First-principles data

- Lu₂MnS₄ (Fd3̄m, cubic): DFT (r2SCAN) largest atomic moment 4.28 μB, magnetisation 0.00 T, lead of parallel spins over the best other order -6 meV per magnetic atom
- KCu₂ClF₅ (Cc, monoclinic): DFT (r2SCAN) largest atomic moment 0.93 μB, magnetisation 0.00 T, lead of parallel spins over the best other order -48 meV per magnetic atom